Simulation summary

amorphous InGaZnO4 of low density (5.53 g/cm³), O atom (bonded to 2 In and 1 Ga; 3.24 Å from the defect) at an O vacancy holding one H (charge +1; as H on metal; the missing O was bonded to 2 In and 1 Ga; nearest metals In at 2.1 Å, In at 2.2 Å, Ga at 2.9 Å, Zn at 3.8 Å and Zn at 4.1 Å) by LAK on r2SCAN geometries (remark: such values missed their lab check; a learned potential made the glass) -> quadrupole coupling C_Q of ¹⁷O 5.16 MHz